* SiO₂(101) surface (α-cristobalite) bearing 4.9 OH/nm² as single silanols, reaction O-H* + Ru(EtCp)(dmpd) → O-Ru(EtCp)* + Hdmpd (first ligand exchange; dmpd = 2,4-dimethylpentadienyl), 1.63 nm² cell: r²SCAN+rVV10 (remark: not checked against measurements) E_ads before reaction (negative = bound) -1.02 eV, reaction energy from separated reactants to separated products 1.46 eV, overall reaction energy at the best site found, separated reactants to separated products 1.03 eV, reaction energy from separated reactants to adsorbed products, before desorption -0.61 eV, E_des (product) 2.07 eV